Calculated properties

| Formula | Case | Functional | Remark | Result |
|---|---|---|---|---|
| the aqueous cleavage of the Si-O bond of Si(OSiH3)3-OSiH3 (a cluster model of SiO2) by HF with HCl | 3 further explicit waters, etchant at 1 mol/L, its parts already together, associative path | ωB97M-V/C-PCM//B3LYP-D4 | this method missed its lab check; the change with temperature is unreliable | log10 of the Eyring rate constant per bond (s⁻¹) at 80 °C and 1 M preassociated etchant -1.3 |
| Ge-Si oxidation in GeH$_2$(OH)-SiH$_3$ (cluster model for SiGe) by peroxyethanoic acid with added HF, aqueous | 3 further explicit waters, etchant at 1 mol/L, its parts already together, multistep oxidation | PBE0-D3(BJ)/SMD//B3LYP-D4 | this method missed its lab check; the change with temperature is unreliable; ωB97M-V's barriers for Ge and SiGe are far above those from measured etch rates | log10 of the Eyring rate constant per bond (s⁻¹) at 80 °C and 1 M preassociated etchant -1.4 |
| aqueous-phase hydrolysis of the Ge-Si linkage by H$_3$O⁺ in the Ge(OH)$_3$-SiH$_3$ cluster representing SiGe | 3 further explicit waters, etchant at 1 mol/L, dissociative path | ωB97M-V/C-PCM//B3LYP-D4 | this method missed its lab check; the change with temperature is unreliable; probably too high, as the hydronium must stay beside the bond; ωB97M-V's barriers for Ge and SiGe are far above those from measured etch rates | lg(k/s⁻¹) per bond from Eyring theory at 80 °C and c(etchant) = 1 mol/L -22.8; lg(k/s⁻¹) per bond from Eyring theory at 160 °C and c(etchant) = 1 mol/L -18.0 |
| Si–O bond scission in Si(CH$_3$)$_2$(OH)–OSi(OH)$_3$ (low-k SiCOH cluster model) by HF together with H$_3$O⁺ in water | 3 further explicit waters, etchant at 1 mol/L, its parts already together, direct path with no adduct | PBE0-D3(BJ)/SMD//B3LYP-D4 | this method missed its lab check; the change with temperature is unreliable | log10 of the Eyring rate constant per bond (s⁻¹) at 80 °C and 1 M preassociated etchant -0.2 |
| aqueous-phase hydrolysis of the Ge-O linkage by H$_3$O⁺ in the Ge(OGeH$_3$)$_2$(OH)-OGeH$_3$ cluster representing GeO$_2$ | 3 further explicit waters, etchant at 1 mol/L, associative path | r²SCAN-D4/SMD//B3LYP-D4 | this method missed its lab check; the change with temperature is unreliable; probably too high, as the hydronium must stay beside the bond | lg(k/s⁻¹) per bond from Eyring theory at 80 °C and c(etchant) = 1 mol/L 5.2; lg(k/s⁻¹) per bond from Eyring theory at 160 °C and c(etchant) = 1 mol/L 4.6 |
| reaction of HF with SiF$_3$–OSi(OH)$_3$ (model compound for SiO$_2$) that cleaves the Si–O linkage in aqueous solution | 6 further explicit waters, etchant at 1 mol/L, associative path | r²SCAN-D4/SMD//B3LYP-D4 | this method missed its lab check; the change with temperature is unreliable | lg(k/s⁻¹) per bond from Eyring theory at 80 °C and c(etchant) = 1 mol/L 8.7 |
| aqueous-phase hydrolysis of the Si-O linkage by H$_3$O⁺ in the Si(OSiH$_3$)F$_2$-OSiH$_3$ cluster representing SiO$_2$ | 2 further explicit waters, etchant at 1 mol/L, associative path | DLPNO-CCSD(T)/CBS//B3LYP-D4 plus ωB97M-V/SMD solvation | this method missed its lab check; the change with temperature is unreliable; a lower path may exist; probably too high, as the hydronium must stay beside the bond | lg(k/s⁻¹) per bond from Eyring theory at 80 °C and c(etchant) = 1 mol/L -2.2; lg(k/s⁻¹) per bond from Eyring theory at 160 °C and c(etchant) = 1 mol/L -1.0 |
| the aqueous cleavage of the Si-N bond of Si(SiH3)2(NH2)-NHSiH3 (a cluster model of silicon-rich nitride) by water | 3 further explicit waters, in pure water, associative path | r²SCAN-D4/SMD//B3LYP-D4 | this method missed its lab check; the change with temperature is unreliable; ωB97M-V's Si-N barriers are far below those from measured etch rates | log10 of the Eyring rate constant per bond (s⁻¹) in pure water at 80 °C 2.0; log10 of the Eyring rate constant per bond (s⁻¹) in pure water at 160 °C 2.4 |
| the aqueous cleavage of the Si-O bond of Si(OH)2F-OSiH3 (a cluster model of SiO2) by HF2⁻ | no further explicit waters, etchant at 1 mol/L, associative path | DLPNO-CCSD(T)/CBS//B3LYP-D4 plus ωB97M-V/SMD solvation | this method missed its lab check; the change with temperature is unreliable; with so few waters the barrier may be far off | lg(k/s⁻¹) per bond from Eyring theory at 80 °C and c(etchant) = 1 mol/L 7.3 |
| the aqueous oxidation of the Ga-P bond of Ga(OH)2(H2O)-PH2 (a cluster model of GaP) by H2O2 with H3O⁺ | 3 further explicit waters, etchant at 1 mol/L, its parts already together, multistep oxidation | r²SCAN-D4/SMD//B3LYP-D4 | this method missed its lab check; the change with temperature is unreliable; the metal has fewer neighbors than in many solids, so may react far more easily than its film; the metal may hold too few waters; ωB97M-V's barriers on metals are below measured ones | log10 of the Eyring rate constant per bond (s⁻¹) at 80 °C and 1 M preassociated etchant 6.2 |
| aqueous-phase hydrolysis of the In-Sb linkage by H$_3$O⁺ in the InCl$_2$(H$_2$O)-SbH$_2$ cluster representing InSb | 3 further explicit waters, etchant at 1 mol/L, hydrolysis | ωB97M-V/SMD//B3LYP-D4 | this method missed its lab check; the change with temperature is unreliable; the metal has fewer neighbors than in many solids, so may react far more easily than its film; the metal may hold too few waters; ωB97M-V's barriers on metals are below measured ones | lg(k/s⁻¹) per bond from Eyring theory at 80 °C and c(etchant) = 1 mol/L -4.0; lg(k/s⁻¹) per bond from Eyring theory at 160 °C and c(etchant) = 1 mol/L -2.7 |
| aqueous-phase HBr attack that cleaves the Al–O bond of the Al-silicate model cluster Al(OH)$_2$(H$_2$O)-OSi(OH)$_3$ | 3 further explicit waters, etchant at 1 mol/L, its parts already together, a path on which the metal first binds the new group | LC-ωPBE-D3(BJ)/SMD//B3LYP-D4 | this method missed its lab check; the change with temperature is unreliable; the metal has fewer neighbors than in many solids, so may react far more easily than its film; the metal may hold too few waters; ωB97M-V's barriers on metals are below measured ones; forms with a further bridge, which can be much lower, were left out | log10 of the Eyring rate constant per bond (s⁻¹) at 80 °C and 1 M preassociated etchant 3.4 |